Simulation summary

We ran DFT-LDA on the (100) surface of SrPdZnGe2 in I-4m2 (6.4 Å film) (remark: doubtful) and found that its density of states within about 0.2 eV of the Fermi level is 0.511 states/eV per atom.
We ran PBEsol+D3(BJ) on a tetragonal Ag5Al4(110) slab in I4/mmm (12.3 Å slab) (remark: doubtful) and found that its density of states within about 0.2 eV of the Fermi level is 0.303 states/eV per atom.
We ran rev-vdW-DF2 on the (10-10) surface of BaPdAg2 in R-3m (8.0 Å film) and found that its density of states within about 0.2 eV of the Fermi level is 0.370 states/eV per atom.
When hexagonal Ti4AuInC2 in P-6m2 is calculated with HSE, the density of states within about 0.2 eV of the Fermi level is 0.551 states/eV per atom.
When a monoclinic Pt2Pd4In(100) slab in C2/m (8.6 Å slab) is calculated with HSE, the density of states within about 0.2 eV of the Fermi level is 0.658 states/eV per atom.
We ran SOGGA on a tetragonal Mg4Sc3Ag(110) slab in P4/mmm (12.3 Å slab) and found that its density of states within about 0.2 eV of the Fermi level is 1.035 states/eV per atom.
When a rhombohedral Fe2Co2Ge(0001) slab in R-3m (12.4 Å slab) is calculated with v2-sregTM, the density of states within about 0.2 eV of the Fermi level is 0.545 states/eV per atom, the spin polarisation near the Fermi level is -24.11 % and the largest spin moment on one atom is 2.959 μB.
When a (100) film of AuIn8Bi2 (about 8 Å thick (on the ordered crystal's own axes), with Sn for the outermost In) is calculated with HSE (remark: doubtful), the density of states within about 0.2 eV of the Fermi level is 0.614 states/eV per atom.
We ran optB88-vdW on the (100) surface of BaPtGa3 in I4mm (13.4 Å film) and found that its density of states within about 0.2 eV of the Fermi level is 0.601 states/eV per atom.
When monoclinic Y2FeC2 in C2/m is calculated with r²SCAN, the density of states within about 0.2 eV of the Fermi level is 0.444 states/eV per atom, the spin polarisation near the Fermi level is -35.56 % and the largest spin moment on one atom is 1.900 μB.
We ran HSEsol+SOC on a trigonal WMoCr(11-20) slab in P3m1 (6.5 Å slab) (remark: doubtful) and found that its density of states within about 0.2 eV of the Fermi level is 0.596 states/eV per atom.
When an orthorhombic Sc3Rh(100) slab in Pnma (9.8 Å slab) is calculated with GGA-PBEsol, the density of states within about 0.2 eV of the Fermi level is 1.551 states/eV per atom.
We ran HSE on a monoclinic NbPd(100) slab in C2/m (9.1 Å slab) and found that its density of states within about 0.2 eV of the Fermi level is 0.725 states/eV per atom.
We ran MVS on trigonal ZrNbAlC in P-3m1 and found that its density of states within about 0.2 eV of the Fermi level is 0.322 states/eV per atom.
We ran DFT-LDA on the (110) surface of TiPdCuIn in F-43m (11.1 Å film) and found that its density of states within about 0.2 eV of the Fermi level is 0.812 states/eV per atom.
We ran DFT-LDA on a cubic MnFe2Ge(110) slab in Fm-3m (7.9 Å slab) (remark: doubtful) and found that its density of states within about 0.2 eV of the Fermi level is 1.153 states/eV per atom, its spin polarisation near the Fermi level is 46.19 % and its largest spin moment on one atom is 2.592 μB.
We ran GGA-PBEsol on a tetragonal NbV4Mn5(110) slab in P4/mmm (8.1 Å slab) (remark: doubtful) and found that its density of states within about 0.2 eV of the Fermi level is 0.844 states/eV per atom, its spin polarisation near the Fermi level is -9.69 % and its largest spin moment on one atom is 1.356 μB.
When the (010) surface of Ca3Co4Ga2 in C2/m (6.1 Å film) is calculated with r²SCAN, the density of states within about 0.2 eV of the Fermi level is 0.525 states/eV per atom, the spin polarisation near the Fermi level is -21.57 % and the largest spin moment on one atom is 1.686 μB.
When Rh2PdZn3 in P4/mmm is calculated with HSE, the density of states within about 0.2 eV of the Fermi level is 0.286 states/eV per atom.
We ran GGA-PBEsol on a hexagonal TiPdGe(11-20) slab in P6_3mc (8.4 Å slab) and found that its density of states within about 0.2 eV of the Fermi level is 0.923 states/eV per atom.
When tetragonal W5RuPt4 in P4/mmm is calculated with r2SCAN+SOC, the density of states within about 0.2 eV of the Fermi level is 0.575 states/eV per atom.
We ran GGA-PBEsol on a trigonal La2Fe3(10-10) slab in P-3m1 (10.5 Å slab) and found that its density of states within about 0.2 eV of the Fermi level is 0.987 states/eV per atom, its spin polarisation near the Fermi level is 13.91 % and its largest spin moment on one atom is 1.911 μB.
We ran r²SCAN on a tetragonal SrAuCuGe2(100) slab in I-4m2 (6.5 Å slab) and found that its density of states within about 0.2 eV of the Fermi level is 0.441 states/eV per atom.
We ran r²SCAN on a rhombohedral ScVO3(0001) slab in R-3 (9.3 Å slab) and found that its density of states within about 0.2 eV of the Fermi level is 0.382 states/eV per atom, its spin polarisation near the Fermi level is 100 % and its largest spin moment on one atom is 1.753 μB.